Simulation summary

zinc-blende InP (F-43m), Pt on In's site
functional: HSE
remark: spin-orbit coupling matters here, and is left out; less sure for a partly filled d or f shell
ε(0/1+) − Ev: 0.38 eV
Ec − ε(0/1+): 1.04 eV
ε(1-/0) − Ev: 0.79 eV
Ec − ε(1-/0): 0.62 eV

the reaction CH2C* → CH2* + C* on Ru(0001)
functional: harmonic transition-state theory on RPBE//rev-vdW-DF2
log₁₀ of the forward rate constant kf (s⁻¹) at 200 °C: -2.7
log₁₀ of the forward rate constant kf (s⁻¹) at 300 °C: 0.1
log₁₀ of the forward rate constant kf (s⁻¹) at 400 °C: 2.1
log10 of the site-normalized backward rate constant in s⁻¹ at unit coverages, 300 °C: 2.1

[AsO(OH)3] dissolved in water, singlet tetrahedral complex
functional: B3LYP-D4/C-PCM with no outer waters
O-H bond distance (most positive H): 0.976 Å
E_ZPE: 114.4 kJ/mol
coordination number of As: 4

CHCC(ads) → CH(ads) + C2(ads) on Co(0001)
functional: rev-vdW-DF2
remark: not checked against measurements
surface reaction energy ΔE, each adsorbate in its own cell: 0.15 eV

Ni1 Si2 (Fm-3m), Ni-site Ti
functional: r²SCAN
remark: not checked against measurements
one third of the trace of the isotropic elastic dipole tensor, Tr(P)/3 (positive if the defect expands the lattice): 13.3 eV

Sigma 17 (410)[001] symmetrical tilt GB in MgO with the NaCl structure
functional: HSE
remark: from thin grains and few k-points, so it can be tenths of an eV off
calculated energy gap Eg: 5.12 eV
highest occupied eigenvalue relative to the bulk VBM: -0.01 eV
lowest unoccupied level minus the bulk CBM: -1.43 eV

glassy Ga2O3, Ga atom (bonded to 5 O at 1.85 to 1.97 Å), non-defective cell, melt-quench realization 2
functional: LAK on r2SCAN geometries
remark: such values missed their lab check; a learned potential made the glass
⁷¹Ga QCC (C_Q): -5.3 MHz

dissociation of an isolated Fe(allyl) molecule into atomic iron and an allyl radical
functional: ωB97M-V//ωB97X-D3(BJ)
remark: not checked against measurements; a ground state's spin is unsure
bond dissociation energy at 0 K: 1.09 eV

gas-phase reaction Sb(NEtMe)3 → SbH(NEtMe)2 + MeN=CHMe
functional: CCSD(T)//PBE0-D3(BJ)
remark: not checked against measurements
single-step enthalpy barrier at 298 K: 242.4 kJ/mol

isolated neutral Cl–As diatomic system, most stable electronic state found, E = 0 for the dissociated atoms
functional: scalar-relativistic LDA
remark: not checked against measurements
V(r = 1.1 Å): 60.52 eV
V(r = 1.2 Å): 37.84 eV
V(r = 1.3 Å): 22.56 eV
V(r = 1.4 Å): 12.44 eV
V(r = 1.5 Å): 5.862 eV
V(r = 1.6 Å): 1.648 eV

gaseous LaH(OMe)2, name: hydridodimethoxolanthanum
functional: ωB97M-V without VV10//ωB97X-D3(BJ)
remark: not checked against measurements
average static electronic dipole polarizability: 13.1 Å^3

bond scission of adsorbed CH3C(CH2)(CH3)N that gives CH3C(CH3)N* and CH2* on the Si-terminated (10-12) surface of TaSi2
functional: harmonic transition-state theory on r2SCAN+rVV10//rev-vdW-DF2
remark: the same calculation in rev-vdW-DF2 missed its lab check on barriers; the barrier may be far too high, as the path may not begin at the reactant's lowest pose
log₁₀ of the forward rate constant kf (s⁻¹) at 200 °C: -0.8
log₁₀ of the forward rate constant kf (s⁻¹) at 300 °C: 1.7
log₁₀ of the forward rate constant kf (s⁻¹) at 400 °C: 3.5

wurtzite AlN (P63mc), Nb on Al's site, with the pure elements as reservoirs
functional: HSE
remark: a hybrid suits this metal reservoir poorly; not checked against measurements
formation energy with the Fermi level at midgap: 3.10 eV
most stable charge state with the Fermi level at midgap: 1 e
energy of formation for net charge +2 with the electron chemical potential at the VBM: -2.45 eV
energy of formation for net charge +1 with the electron chemical potential at the VBM: 0.30 eV
energy of formation for net charge 0 with the electron chemical potential at the VBM: 3.83 eV
energy of formation for net charge -1 with the electron chemical potential at the VBM: 8.97 eV

H–Si(110) (every top-layer Si singly H-terminated), reaction Si-H* + Si2H6 → Si-SiH2(SiH3)* + H2, at a gas pressure of 10 Pa, in a 1.25 nm² simulation cell
functional: transition-state theory on HSE06-D3(BJ)//r2SCAN+rVV10
remark: r2SCAN+rVV10 missed its lab check on sticking probabilities; with estimated vibrations
log k (base 10, k in s⁻¹) for the surface reaction from the adsorbed state at 250 °C: -11.6

Al/Ni-terminated NiAl(110) with adsorbed NiCl2
functional: r2SCAN+rVV10//rev-vdW-DF2
remark: the same calculation in rev-vdW-DF2 missed its lab check
adsorption energy ΔE_ads (exothermic negative): -2.76 eV
formation energy referenced to solid Ni and gas-phase HCl and H2: -1.69 eV

ordered Ge0.25Si0.75 (P-4m2), Ge-site Cd, chemically ordered alloy
functional: DD-RSH-CAM
remark: may be too deep; this method missed its lab check
ε(1-/0) − Ev: 0.42 eV
Ec − ε(1-/0): 0.47 eV

gas-phase reaction CoEt(CO)4 → Co(CO)4 + Et
functional: ωB97M-V//PBE0-D3(BJ)
remark: unsure, as CCSD(T) disagrees
bond dissociation enthalpy at 298 K: 146.9 kJ/mol
reaction free energy at 298 K and 1 bar: 87 kJ/mol
reaction free energy at 500 K and 1 bar: 46 kJ/mol
reaction free energy at 700 K and 1 bar: 6 kJ/mol

a-InGaZnO (In:Ga:Zn = 3:1:2), O atom (bonded to 3 In and 1 Zn at 2.11 to 2.56 Å), non-defective cell, melt-quench realization 4
functional: HSE06 on r2SCAN geometries
remark: such values missed their lab check; a learned potential made the glass
C_Q(¹⁷O): 4.11 MHz

short-circuited RuO2(100)/Hf0.5Zr0.5O2(001)/RuO2(100) capacitor with a polar Pca2_1 film and O-terminated electrodes, 8 cation planes thick, ordered alloy, rutile RuO2 strained to fit the film, abrupt single-domain model, polarization counted from cubic fluorite, polarized from bottom to top, with one O vacancy in the outermost layer at the top interface, one per 79 Å², neutral cell
functional: LDA on r2SCAN+rVV10 geometries
remark: not checked against measurements; an energy is sensitive to spin; the film became distorted at an interface
uncorrected energy cost of creating a vacancy, taking O2 at 0 K as the reference state: 3.32 eV

gaseous OsH3, name: osmium trihydride
functional: binary-encounter-Bethe (BEB) theory on Hartree-Fock orbitals with an ωB97M-V threshold
remark: not checked against measurements; Hartree-Fock's electronic state may differ from DFT's
total cross section for ionization by electron impact at 70 eV: 7.81 Å²
total cross section for ionization by electron impact at 100 eV: 7.46 Å²
total cross section for ionization by electron impact at 200 eV: 5.83 Å²
total cross section for ionization by electron impact at 500 eV: 3.40 Å²
total cross section for ionization by electron impact at 1000 eV: 2.06 Å²

ML PtS2/ML Ga2S3 vdW heterostructure (Ga2S3 in the polar α-In2Se3 phase), 1×1 on 1×1 supercell, polar layer strained to match, polarization pointing away from PtS2, which sits on the sixfold-coordinated side
functional: r2SCAN+rVV10
remark: not checked against measurements
ΔEv (PtS2 edge minus polar-layer edge): 0.636 eV
valence band maximum of PtS2 relative to the vacuum level below the polar layer: -4.769 eV
conduction band offset of PtS2 relative to the polar layer: 0.434 eV
PtS2 conduction band edge position versus the vacuum level outside the polar layer's bottom surface: -2.850 eV

BCl3 on θ-TaN(0001) capped by one full layer of NH standing in for the next N layer, coverage 1.12 × 10¹⁴ cm⁻², molecular state
functional: rev-vdW-DF2
remark: not checked against measurements; an idealized termination; a bond of the surface opens
adsorbate binding energy Eb (more negative = stronger binding): -0.83 eV

the gas-phase reaction AlH2(NEt2) → AlH2 + NEt2
functional: a collision-limit estimate on CCSD(T)//PBE0-D3(BJ)
remark: not checked against measurements
log10 of an upper bound on the high-pressure rate constant in s⁻¹ at 200 °C: -24.8
log10 of an upper bound on the high-pressure rate constant in s⁻¹ at 300 °C: -17.2
log10 of an upper bound on the high-pressure rate constant in s⁻¹ at 400 °C: -11.9

wurtzite Al0.67Sc0.33N with Ga on 8.33% of the cation sites, (0001) film at +3% biaxial strain, one quasi-random Al28Sc16Ga4N48 cell
functional: HSE06 on r2SCAN+rVV10 geometries
remark: this method missed its lab check
calculated bandgap energy (counting any defect levels): 3.77 eV

otherwise hydrogen-passivated GaN(0001) with an in-plane strain of +1.5%, reaction NH3(g) + CH3* → NH2* + CH4(g) (exchange with a surface group; the molecule's H atom bonds to the surface group's C atom, and the rest of the molecule stays on the surface) at a surface Ga atom, H on 3 of every 4 surface atoms, including a neighbouring Ga, 1.08 nm² slab cell
functional: RPBE//r2SCAN+rVV10
remark: not checked against measurements
Ea from the adsorbed state: 1.49 eV
transition state energy with respect to the isolated reactants: 0.36 eV
ΔE‡_rev (adsorbed products): 0.40 eV

K/1H-MoS2 monolayer with one upper-face S monovacancy (one K atom, no substrate)
functional: HSE06+rVV10 on r2SCAN+rVV10 geometries
remark: the same calculation in r2SCAN+rVV10 missed its lab check
depth of the deepest binding site below the free-atom energy (positive if bound): 3.09 eV
ETS (through-sheet penetration, free atom = 0): 6.59 eV
most favourable site energy, adatom on the perfect sheet taken as zero: -1.18 eV
saddle-point energy for permeation through the sheet, relative to an adatom on the pristine sheet: 8.50 eV

ZnO (P63mc) with Y on 6.25% of the Zn sites (2.6×10²¹ cm⁻³), periodic array of neutral dopants, at the undoped r2SCAN lattice, no spin-orbit coupling
functional: HSE06 on r2SCAN geometries
remark: not checked against measurements
doped-to-undoped band velocity ratio at the Fermi surface, corrected for supercell band folding: 1.04
Fermi-surface spectral weight of the unfolded band: 93 %
contribution of yttrium orbitals to the band on the Fermi surface (FS): 3.7 %
host band weight on the substitution site before doping (at the Fermi surface): 2.7 %

scission of surface-bound IrH(PF3)2 into surface-bound IrH(PF3) and PF3 on the Al/Ir termination of IrAl(110)
functional: harmonic transition-state theory on r2SCAN+rVV10//rev-vdW-DF2
remark: the same calculation in rev-vdW-DF2 missed its lab check on barriers; only an estimate, as no saddle converged
log₁₀ of the forward rate constant kf (s⁻¹) at 200 °C: 2.1
log₁₀ of the forward rate constant kf (s⁻¹) at 300 °C: 3.9
log₁₀ of the forward rate constant kf (s⁻¹) at 400 °C: 5.2
log10 of the site-normalized backward rate constant in s⁻¹ at unit coverages, 300 °C: -0.8

amorphous In-Ga-Zn oxide (In:Ga:Zn = 2:2:1), O atom (bonded to 1 In and 2 Ga; 3.34 Å from the defect) at interstitial H (charge -1; as a hydroxyl; nearest metals Ga at 2.3 Å, Ga at 2.8 Å, In at 2.9 Å, Zn at 2.9 Å and In at 3.3 Å)
functional: LAK on r2SCAN geometries
remark: such values missed their lab check; a learned potential made the glass; metals trap two of the electrons, and in HSE06 such forms are almost never as stable as charge +1; includes a lasting rearrangement of the glass
C_Q(¹⁷O): 4.74 MHz

gas-phase dissociative electron attachment e⁻ + ZnEt(NMe2) → ZnEt + NMe2⁻
functional: CCSD(T)//ωB97X-D3(BJ)
remark: not checked against measurements
thermochemical reaction threshold ΔE(0 K): 2.62 eV

Pca2₁ HfO2 with In on 12.5% and Nb on 12.5% of the cation sites, σ = 0, single SQS configuration, Hf24In4Nb4O64
functional: GGA-PBEsol
remark: not checked against measurements
a: 5.238 Å
cell parameter b: 5.009 Å
c-axis length: 5.048 Å

wurtzite Al0.75Sc0.25N with Ga on 8.33% of the cation sites, (0001) film at 0% biaxial strain, one quasi-random Al32Sc12Ga4N48 cell
functional: GGA-PBEsol
remark: the same calculation in r2SCAN+rVV10 missed its lab check
optical dielectric constant normal to the c-axis: 5.30
high-frequency dielectric constant parallel to the c axis: 5.57